{"formula": "trigonal AlSb2PTe5", "sg": "P-3m1, trigonal", "case": "ordering with P-3m1 symmetry, 0% of pairs unlike", "xc": "r2SCAN+rVV10", "remark": "doubtful: it includes the strain energy of another functional's geometry", "energy relative to the ordered P3m1 structure [meV atom⁻¹]": -0.101}
{"formula": "trigonal HfTiVN3", "sg": "P-3m1, trigonal", "case": "ordering with P-3m1 symmetry, 33% of pairs unlike", "xc": "PW91", "remark": "doubtful: it includes the strain energy of another functional's geometry", "energy relative to the ordered P3m1 structure [meV atom⁻¹]": -1.608}
{"formula": "HfZrTiN3", "sg": "P-3m1", "case": "P-3m1 order with 33% unlike pairs", "xc": "PBE", "remark": "doubtful: it includes the strain energy of another functional's geometry", "energy relative to the ordered P3m1 structure [meV atom⁻¹]": 1.014}
{"formula": "Hf2ZrMoN4", "sg": "P-6m2", "case": "P-6m2 order with 0% unlike pairs", "xc": "PBE", "remark": "doubtful: it includes the strain energy of another functional's geometry", "energy relative to the ordered P3m1 structure [meV atom⁻¹]": 2.678}
{"formula": "trigonal Zr2SSe3", "sg": "P-3m1, trigonal", "case": "ordering with P-3m1 symmetry, 25% of pairs unlike", "xc": "r²SCAN", "remark": "doubtful: it includes the strain energy of another functional's geometry", "energy relative to the ordered P3m1 structure [meV atom⁻¹]": 0.006}
{"formula": "Hf2SSe3", "sg": "P-3m1", "case": "P-3m1 order with 12% unlike pairs", "xc": "PBEsol", "remark": "doubtful: it includes the strain energy of another functional's geometry", "energy relative to the ordered P3m1 structure [meV atom⁻¹]": 2.756}
{"formula": "In4SeS3", "sg": "P-3m1", "case": "P-3m1 order with 17% unlike pairs", "xc": "optB88-vdW", "remark": "doubtful: it includes the strain energy of another functional's geometry", "energy relative to the ordered P3m1 structure [meV atom⁻¹]": 0.038}
{"formula": "trigonal Hf5S2Se8", "sg": "P-3m1, trigonal", "case": "ordering with P-3m1 symmetry, 20% of pairs unlike", "xc": "WC", "remark": "doubtful: it includes the strain energy of another functional's geometry", "energy relative to the ordered P3m1 structure [meV atom⁻¹]": 0.062}
{"formula": "rhombohedral NaAgCl2", "sg": "R-3m, rhombohedral", "xc": "LDA", "energy relative to the ordered P3m1 structure [meV atom⁻¹]": 2.682}
{"formula": "hexagonal Mo2SSe3", "sg": "P-6m2, hexagonal", "xc": "rev-vdW-DF2", "remark": "doubtful: it includes the strain energy of another functional's geometry", "energy relative to the ordered P3m1 structure [meV atom⁻¹]": 3.061}
{"formula": "GaScN2", "sg": "P-3m1", "xc": "LDA", "remark": "doubtful: it includes the strain energy of another functional's geometry", "energy relative to the ordered P3m1 structure [meV atom⁻¹]": -3.634}
{"formula": "trigonal TaNbC2", "sg": "P-3m1, trigonal", "xc": "r²SCAN", "remark": "doubtful: it includes the strain energy of another functional's geometry", "energy relative to the ordered P3m1 structure [meV atom⁻¹]": 1.270}
{"formula": "Ta3WC2", "sg": "P-3m1", "case": "P-3m1 order with 25% unlike pairs", "xc": "PBE", "remark": "doubtful: it includes the strain energy of another functional's geometry", "energy relative to the ordered P3m1 structure [meV atom⁻¹]": -0.162}
{"formula": "Mo2S3Se", "sg": "P-3m1", "xc": "r²SCAN", "remark": "doubtful: it includes the strain energy of another functional's geometry", "energy relative to the ordered P3m1 structure [meV atom⁻¹]": 0.702}
{"formula": "monoclinic AlGaAs2", "sg": "Cc, monoclinic", "xc": "PBEsol", "energy relative to the ordered P3m1 structure [meV atom⁻¹]": 0.417}
{"formula": "ScTiN2", "sg": "P-3m1", "xc": "AM05", "remark": "doubtful: it includes the strain energy of another functional's geometry", "energy relative to the ordered P3m1 structure [meV atom⁻¹]": 12.38}